First-principles data

| Crystal | Space group | System | Theory | Calculated Eg [eV] |
|---|---|---|---|---|
| Nb2Ta2CN3(11-20) | P3m1, #156 | film 7.5 angstroms in thickness | PBE | 0.00 |
| palladium diarsenide(0 0 1) | C2/c, #15 | film 13.3 angstroms in thickness | PBE | 0.00 |